DFT results

HSE06 predicts that a V_O–2H complex near the Al2SiO5/GaN(0001) interface (0.8 Å into amorphous Al2SiO5 from interface 1 (Ga face, (0001), of GaN)) (remark: one site in one model; the passivant doesn't stay bonded at the defect; its depth differs with its charge; this method missed its lab check) has an isotropic Ga-69 hyperfine coupling constant of the atom with the largest spin density, charge state +3 of 2558.1 MHz.

HSE06 predicts that Si on Ga's site with added H near the interface of Al2O3 on Al0.25Ga0.75N(0001) (depth 3.4 Å in the Al0.25Ga0.75N, Ga-polar (0001) face against Al2O3, interface 1) (remark: one site in one model; the passivant doesn't stay bonded at the defect; this method missed its lab check) has an isotropic Ga-69 hyperfine coupling constant of the atom with the largest spin density, charge state +1 of 3088.3 MHz.

HSE06 gives an As vacancy near the interface of pseudomorphic In0.5Al0.5As on In0.5Ga0.5As(001) (3.7 Å into the In0.5Ga0.5As from interface 1, at a site bonded to 2 Ga + 2 In) (remark: one site in one model; this method missed its lab check) an isotropic Ga-69 hyperfine coupling constant of the atom with the largest spin density, charge state -2 of 865.1 MHz.